Simulation summary

| crystal | symmetry | system | functional | remark | result |
|---|---|---|---|---|---|
| Co1 Si2 | Fm-3m, No. 225 | Al on Si's site near Si on Co's site | LAK + defect scattering theory | not checked against measurements | specific residual resistivity (dilute limit) 7.20 μΩ cm per at.% |
| Al1 Au1 | P2<sub>1</sub>/m, No. 11 | N at a vacancy of Au near Au on Al's site, replacing one 2e Al atom whose nearest neighbor is Au at 2.61 Å, cell with β = 92° | LAK + defect scattering theory | not checked against measurements; less reliable, as a host atom has left its site; may depend on the cell's size | isotropic average of the dilute-limit defect resistivity per at.% 37.8 μΩ cm per at.% |
| Al2 Cu1 | I4/mcm, No. 140 | V<sub>Cu</sub>–C<sub>i</sub> complex | PBEsol + defect scattering theory | not checked against measurements | isotropic average of the dilute-limit defect resistivity per at.% 11.2 μΩ cm per at.% |
| Al3 Os2 | I4/mmm, No. 139 | N at a vacancy of Os near Os on Al's site, replacing one 2a Al atom | PBEsol + defect scattering theory | not checked against measurements; spin-orbit coupling would change it; it's magnetic in only some functionals | isotropic average of the dilute-limit defect resistivity per at.% 106 μΩ cm per at.% |
| Al3 Y1 | P6<sub>3</sub>/mmc, No. 194 | V<sub>Al</sub>–O<sub>i</sub> complex, in a hole beside the vacant site | r2SCAN + defect scattering theory | not checked against measurements | isotropic average of the dilute-limit defect resistivity per at.% 64.0 μΩ cm per at.%; a-axis residual resistivity per atomic percent in the dilute limit 84.4 μΩ cm per at.%; out-of-plane (c-axis) residual resistivity per at.%, dilute limit 23.4 μΩ cm per at.% |
| Si2 Ti1 | Cmcm, No. 63 | V<sub>Ti</sub>–H<sub>i</sub> complex | RPBE + defect scattering theory | not checked against measurements; another form may be the real one | isotropic average of the dilute-limit defect resistivity per at.% 76.1 μΩ cm per at.% |
| Al3 Ti1 | I4/mmm, No. 139 | V<sub>Ti</sub>–H<sub>i</sub> complex, D0_22 structure | LAK + defect scattering theory | not checked against measurements | isotropic average of the dilute-limit defect resistivity per at.% 38.6 μΩ cm per at.% |
| Ru2 Si1 | Pnma, No. 62 | V<sub>Ru</sub>–N<sub>i</sub> complex, V_Ru on 4c, nearest neighbor of the site Si at 2.45 Å | LAK + defect scattering theory | not checked against measurements | isotropic average of the dilute-limit defect resistivity per at.% 53.3 μΩ cm per at.% |